free pair of neutral potassium and tellurium atoms, pair energy minus the sum of the isolated-atom energies, lowest state found / scalar-relativistic MP2 (remark: not checked against measurements) / interaction energy (1.2 Å apart): 84.53 eV / interaction energy (1.3 Å apart): 57.77 eV / interaction energy (1.4 Å apart): 39.57 eV / interaction energy (1.5 Å apart): 27.31 eV / interaction energy (1.6 Å apart): 19.05 eV / interaction energy (1.8 Å apart): 9.277 eV
W (Im-3m), under a constant hydrostatic pressure of 8 GPa, in tension along [111], other stresses relaxed, stress and strain counted from the hydrostatic state / r2SCAN / lowest phonon frequency (over a small supercell's wavevectors without the translations, negative if imaginary, at 22.5% tensile strain): 2.38 THz
(10$\bar{1}$4)-oriented MgCl$_{2}$ surface, reaction Mg(HCOO)* + Cl* → Mg vacancy + MgCl(HCOO)(g) at a top Mg atom (originally bonded to 5 Cl), 1.56 nm^2 surface supercell / rev-vdW-DF2//r2SCAN+rVV10 (remark: not checked against measurements) / desorption energy of the etch product: 2.97 eV
wurtzite Al$_{0.67}$Sc$_{0.33}$N with 8.33% Ga on the cation sublattice, (0001) film, equibiaxial strain +3%, one SQS realization (Al$_{28}$Sc$_{16}$Ga$_{4}$N$_{48}$), lowest unconstrained path found for polarization switching in 48 f.u. / HSE06 on r2SCAN+rVV10 geometries / theoretical band gap (at the transition state): 3.4 eV
gas-phase dissociative ionization e⁻ + CoCp → Co + Cp⁺ + 2 e⁻ / ωB97M-V//ωB97X-D3(BJ) (remark: not checked against measurements; unsure, as CCSD(T) disagrees) / thermochemical threshold energy at 0 K: 11.39 eV
gas-phase dissociative electron attachment e⁻ + MoO2(OEt) → MoO2⁻ + OEt / r2SCAN-D4//ωB97X-D3(BJ) (remark: not checked against measurements; a structure keeps a stray imaginary mode) / thermochemical threshold energy at 0 K: 2.40 eV
Ga vacancy with added 3 H near the interface of amorphous SiO2 on amorphous InGaZnO4 (model 2), a-InGaZnO$_{4}$ side of interface 1, d = 2.4 Å / r2SCAN (remark: one site in one model; shallow levels aren't counted; includes a wider rearrangement of the stack) / stable charge with the Fermi level at the VBM of amorphous InGaZnO4: 4 e / stable charge with the Fermi level at the CBM of amorphous InGaZnO4: 0.00 e
amorphous Al2O3, reaction Al-O + H2 → Al-H + H-O of one molecule with one Al-O bond, at one 1.83 Å bond picked for a low transition state and for a low product, with the attacked Al bonded to 5 O, and the leaving O to 3 Al at angles of 118° and 148° to the bond, before the molecule comes / r2SCAN+rVV10 (remark: a learned potential made the glass) / Bader charge of the attacked Al: 2.51 e / Bader charge of the leaving O: -1.66 e